First-principles data

We ran DD-RSH-CAM on the point defect Mo_Al in α-aluminum trifluoride in R-3c and found that its lowest stable charge state q is -1 e.
We ran DD-RSH-CAM on the point defect Ta_Hf in m-hafnium dioxide (remark: a charge may not be stable; a further charge may be stable; this method missed its lab check) and found that its lowest stable charge state q is -3 e.
When an O atom (neighbours Ga at 1.81 Å (which has 4 O), In at 2.14 Å (5 O), In at 2.60 Å (6 O); 2.55 Å from the defect) at interstitial H (charge -1; as H on metal; nearest metals Ga at 1.6 Å, In at 2.1 Å, In at 2.7 Å, Zn at 3.3 Å and In at 3.4 Å) in amorphous InGaZnO4 is calculated with HSE06 ΔSCF on r²SCAN geometries (remark: not checked against measurements; a learned potential made the glass; usually not the lowest form at this charge; without the cell's charged background, about 0.2 eV higher per unit of positive charge), the O 1s XPS binding energy shift vs. the mean over O atoms in the defect-free film is -0.90 eV.
We ran r2SCAN on Mg on Hf's site in HfZrO4 in Pc (net spin 1 μB at charge +1 and 0 μB at charge 0, in a metastable form at charge 0) (remark: the same atoms are lower as another defect; this method missed its lab check) and found that its (1+/0) level relative to the valence band maximum is 0.13 eV and its donor ionization energy (1+/0) is 4.33 eV.
We ran r2SCAN on the (31-41) twin boundary in hcp Ti (remark: not checked against measurements) and found that its bulk cleavage energy on the grain boundary planes is 4.19 J/m2.
When the reaction [C6H6N]* + Mo(PhEt)2 → [C6H6N]Mo(PhEt)* + PhEt (Mo(PhEt)2 = bis(ethylbenzene)molybdenum) at a full inhibitor layer of aniline (bound by aniline + OH* → C6H6N* + H2O; 4.5 per nm²), less one molecule per cell, on a-Al2O3 with an OH site density of 7.2 sites/nm² (1.11 nm² cell, gas at 10 Pa) is calculated with transition-state theory on optB88-vdW//r²SCAN+rVV10 (remark: not checked against measurements; from a constrained structure, not a true saddle; one patch of a glass that a learned potential made; the constraint may raise the top; the slab has a lower form; with estimated vibrations), the base-10 logarithm of the per-site net rate in s⁻¹ at 150 °C, assuming no competing reactions is -33.9, the base-10 logarithm of the per-site net rate in s⁻¹ at 250 °C, assuming no competing reactions is -27.9 and the base-10 logarithm of the per-site net rate in s⁻¹ at 350 °C, assuming no competing reactions is -23.8.
We ran PBEsol on the band of the symmetric Si-C stretch of CH3 bonded to Si (mixed with the skeletal bend at Al bonded to four N; one mode per cell) at the reacting site after the step SiMe3(NMe2) → SiMe3* + NMe2* on bare AlN(10-10) (0.9 nm² cell) (remark: the product may have lower forms) and found that its average bond length for the stretching mode is 1.870 Å.
When a free-standing (111) slab, 0.23 nm thick, of cubic aluminium in Fm-3m (1 atomic layer) is calculated with PBEsol on rescaled r²SCAN geometries (remark: not checked against measurements), the excess energy with respect to bulk at 0 K is 0.904 eV per atom and the excess energy per unit nominal surface area at 0 K is 1.04 J/m2.
We ran harmonic transition-state theory on r²SCAN+rVV10//rev-vdW-DF2 on the surface reaction cyclo[C(CCH3)CHCHCHCH](ads) → cyclo[C(CCH3)CCHCHCH](ads) + H(ads) on NiAl(110) with mixed Al/Ni termination (remark: the same calculation in rev-vdW-DF2 missed its lab check on barriers) and found that its 200 °C forward rate constant, log10(k/s⁻¹) is 8.5, its 300 °C forward rate constant, log10(k/s⁻¹) is 9.3, its 400 °C forward rate constant, log10(k/s⁻¹) is 9.9 and its log10 of the reverse reaction rate per site in s⁻¹ at unit coverages and 300 °C is 7.5.
We ran CCSD(T)//ωB97X-D3(BJ) on the gas-phase dissociative electron attachment e⁻ + GaMe2(NMe2) → GaMe2⁻ + NMe2 (remark: not checked against measurements) and found that its thermochemical threshold E_th(0 K) is 2.52 eV.
We ran r2SCAN on an O vacancy near the interface of amorphous HfO2 on amorphous InGaZnO4 (1.1 Å into the amorphous HfO2 from interface 1, total charge +1, reaction: H in the O vacancy → the vacancy + H on a nearby anion) (remark: one path at one site in one model; may include a change elsewhere in the stack; only H's modes are counted; not checked against measurements) and found that its change in forward barrier height due to zero-point energy, for hydrogen is -0.049 eV, its ZPE correction to E_a,fwd with D in place of H is -0.034 eV, its change in reverse barrier height due to zero-point energy, H case is -0.162 eV, its zero-point contribution to the barrier of the back reaction with deuterium is -0.115 eV, its zero-point energy of the products minus that of the reactants, with hydrogen is 0.113 eV and its reaction-energy shift from zero-point motion for ²H is 0.080 eV.
When a Ga atom (bonded to 5 O at 1.87 to 2.06 Å) in amorphous In-Ga-Zn oxide (In:Ga:Zn = 1:3:6) (defect-free, quenched sample 4) is calculated with r²SCAN with semicore states (remark: such values missed their lab check; a learned potential made the glass), the ⁷¹Ga quadrupole coupling C_Q (eQV_zz/h) is 16.2 MHz.
When off-center substitutional O at the Al site in orthorhombic Al3Ni5 in Cmmm (the 2b Al site, with the a axis shorter than b) is calculated with RPBE + defect scattering theory (remark: not checked against measurements), the direction-averaged residual resistivity per atomic percent in the dilute limit is 35.9 μΩ cm per at.%.
When thermal atomic layer deposition of rhodium on the Rh(111) surface from [Rh(acac)(cod)] with consecutive O3 and H2 exposures (doses: 10 Pa for 2 s then 100 Pa for 10 s then 100 Pa for 10 s, with 5 s purges, acac: acetylacetonate, cod: 1,5-cyclooctadiene) is calculated with a mean-field microkinetic model on optB88-vdW//rev-vdW-DF2 (worse than guessing on published processes) (remark: this model missed its lab check; the model has no sink for the precursor's carbon, so any that stays limits growth; self-limited growth), the net Rh deposition per ALD cycle at 200 °C is 2.0 atoms/nm², the net Rh deposition per ALD cycle at 300 °C is 1.8 atoms/nm² and the net Rh deposition per ALD cycle at 400 °C is 1.7 atoms/nm².
We ran CCSD(T)//ωB97X-D3(BJ) on the gas-phase DI process e⁻ + GeH(CF3) → 2e⁻ + GeH⁺ + CF3 (remark: not checked against measurements) and found that its thermochemical threshold E_th(0 K) is 10.48 eV.
When Sb on Si's site in beta-Si3N4 in P63/m (charge 0, spin 1/2, about Cs symmetry, nucleus: Si with 4 N at 1.70 to 1.73 Å, 3.23 Å from the atom with the most spin) is calculated with DD-PBE0 on HSE06 geometries (remark: this charge is never the stable one), the Voronoi spin population of the atom is 0.006 electrons.
When the gas-phase reaction MoO2Br2 + Si(NH2)(OSiH3)3 → MoO2(NH2)Br + SiBr(OSiH3)3 (second reactant: a molecular model of an amino group on oxide; surface modeled: silicon oxynitride) is calculated with CCSD(T)//ωB97X-D3(BJ) (remark: not checked against measurements), the Δ_rH(298 K) is 23.6 kJ/mol.
When diffusion of the Cu self-interstitial along the coincidence interface of Al-terminated θ-CuAl2(001) with TiN(001) (matched at 1:4 surface cells, rotated by 0°, TiN strained by 0.3% and 0.3%) is calculated with PBEsol (remark: the same calculation in r2SCAN missed its lab check; an idealized interface), the energy change on moving the defect from bulk CuAl2 to the boundary (negative if energetically favourable) is -1.46 eV.
We ran RPBE//rev-vdW-DF2 on the elementary step CH3C* → CH3* + C* on NiSi2(111) with Si termination (remark: not checked against measurements) and found that its ΔE_r (each adsorbed species calculated separately) is 0.33 eV.
When the reactant complex (RC) of Al(CH3)3(g) + Si(OH)(CH3)(OSiH3)2(g) → Al(OSi(CH3)(OSiH3)2)(CH3)2(g) + CH4(g) (singlet; second reactant: a molecular model of a silanol beside a methyl; surface modeled: a low-k organosilicate) is calculated with r²SCAN-D4//ωB97X-D3(BJ) (remark: not checked against measurements), the ΔH(298 K) relative to separated reactants is -77.9 kJ/mol.
When gaseous Al(PH3)⁻ (triplet, anion of: (phosphine)aluminium) is calculated with r²SCAN-D4//ωB97X-D3(BJ) (remark: the singlet is spin-contaminated, so the true gap is probably about twice this), the S–T gap E_singlet − E_triplet (without ZPVE) is 0.10 eV.
When one CO molecule in organosilicate glass (SiCOH) with 25% of the bridging O atoms replaced by CH2 (Si32C16O48H32 supercell) (at one cell's lowest site, centred 3.26 Å from the nearest atom of the undisturbed glass, closest contact O to H 3.07 Å) is calculated with r²SCAN on r²SCAN+rVV10 geometries (remark: not checked against measurements; the glass is a bond-switching model), the E_sol (vs. free gas, < 0 if bound) is -0.10 eV.
We ran rev-vdW-DF2 on IrO(CH2CHCH2) adsorbed on Ir(211) and found that its shortest Ir(adsorbate)–Ir(surface) bond length is 2.64 Å, its d_min(C–Ir), adsorbate C to surface Ir is 2.13 Å, its d_min(O–Ir), adsorbate O to surface Ir is 1.91 Å, its longest Ir-C bond length in the adsorbate is 2.20 Å, its length of the longest C-C bond within the adsorbed species is 1.49 Å and its d(Ir–O) in the adsorbate is 1.98 Å.
We ran LC-ωPBE-D3(BJ)/SMD//B3LYP-D4 on the aqueous cleavage of the Si-O bond of Si(OH)3-OCH3 (a cluster model of deposited SiO2) by HF with H3O⁺ (3 further explicit waters, etchant at 1 mol/L, its parts already together, associative path) (remark: this method missed its lab check; the change with temperature is unreliable) and found that its base-10 logarithm of the per-bond Eyring rate in s⁻¹ at 80 °C and a pre-associated etchant concentration of 1 mol L⁻¹ is 2.3.